rev-vdW-DF2 run on pristine W(110), ordered monolayer of the carboxylic acid C7HF5O2 (R-COOH → RCOO* + ½ H2, R = pentafluorophenyl), surface density 3.54 molecules per nm², 2 in each cell (remark: not checked against measurements) finished: φ (uncoated substrate) = 5.09 eV
optB88-vdW on rev-vdW-DF2 geometries run on pristine Nb(110), ordered monolayer of the carboxylic acid C19H38O2 (R-COOH → RCOO* + ½ H2, R = octadecyl), surface density 5.21 molecules per nm², 2 in each cell (remark: not checked against measurements; noisy by about 0.05 eV) finished: φ (uncoated substrate) = 4.71 eV
optB88-vdW on rev-vdW-DF2 geometries run on pristine Al(111), ordered monolayer of the thiol C10H5F17S (R-SH → RS* + ½ H2, R = 1H,1H,2H,2H-perfluorodecyl), surface density 2.42 molecules per nm², 1 in each cell (remark: not checked against measurements; noisy by about 0.05 eV) finished: φ (uncoated substrate) = 4.21 eV
optB88-vdW on rev-vdW-DF2 geometries run on pristine Rh(111), ordered monolayer of the carboxylic acid C11H5F17O2 (R-COOH → RCOO* + ½ H2, R = 1H,1H,2H,2H-perfluorodecyl), surface density 3.22 molecules per nm², 2 in each cell (remark: not checked against measurements; noisy by about 0.05 eV) finished: φ (uncoated substrate) = 5.46 eV
r2SCAN+rVV10 on rev-vdW-DF2 geometries run on pristine Ir(111), ordered monolayer of the sulfonic acid C8H18O3S (R-SO3H → RSO3* + ½ H2, R = octyl), surface density 5.24 molecules per nm², 1 in each cell (remark: not checked against measurements) finished: φ (uncoated substrate) = 5.64 eV
r2SCAN+rVV10 on rev-vdW-DF2 geometries run on bare Ti(0001), ordered monolayer of the amine C6H7N (R-NH2 → RNH2*, R = phenyl), 4.49 molecules per nm², 2 per cell (remark: not checked against measurements; r2SCAN+rVV10's magnetism here may be an artefact) finished: φ (uncoated substrate) = 4.62 eV
BEEF-vdW on rev-vdW-DF2 geometries run on clean β-Mo₂N (001) surface, ordered monolayer of the amine C4H11N (R-NH2 → RNH2*, R = butyl), surface density 3.69 molecules per nm², 2 in each cell (remark: not checked against measurements; r2SCAN+rVV10's magnetism here may be an artefact) finished: φ (uncoated substrate) = 4.06 eV
optB88-vdW on rev-vdW-DF2 geometries run on bare RuO₂(110) surface, ordered monolayer of the alcohol C12H26O (R-OH → RO* + H*, R = dodecyl, H* on a surface anion), surface density 2.55 molecules per nm², 1 in each cell (remark: not checked against measurements; r2SCAN+rVV10's magnetism here may be an artefact; noisy by about 0.05 eV) finished: φ (uncoated substrate) = 5.75 eV
BEEF-vdW on rev-vdW-DF2 geometries run on bare WC(0001), ending in W, ordered monolayer of the carboxylic acid C9H18O2 (R-COOH → RCOO* + ½ H2, R = octyl), surface density 4.55 molecules per nm², 1 in each cell (remark: not checked against measurements) finished: φ (uncoated substrate) = 5.09 eV
optB88-vdW on rev-vdW-DF2 geometries run on bare Ag(111), ordered monolayer of the phosphonic acid C11H26NO3P (R-PO(OH)2 → RPO3H* + ½ H2, R = 11-aminoundecyl), 4.63 molecules per nm², 1 per cell (remark: not checked against measurements; noisy by about 0.05 eV) finished: φ (uncoated substrate) = 4.80 eV
optB88-vdW on rev-vdW-DF2 geometries run on clean β-Mo₂N-structure W₂N(001), tetragonal phase, ordered monolayer of the carboxylic acid C9H18O2 (R-COOH → RCOO* + ½ H2, R = octyl), surface density 5.46 molecules per nm², 1 in each cell (remark: not checked against measurements; noisy by about 0.05 eV) finished: φ (uncoated substrate) = 4.23 eV
optB88-vdW on rev-vdW-DF2 geometries run on bare Ru(0001), ordered monolayer of the thiol C6HF5S (R-SH → RS* + ½ H2, R = pentafluorophenyl), 3.17 molecules per nm², 2 per cell (remark: not checked against measurements; noisy by about 0.05 eV) finished: φ (uncoated substrate) = 5.32 eV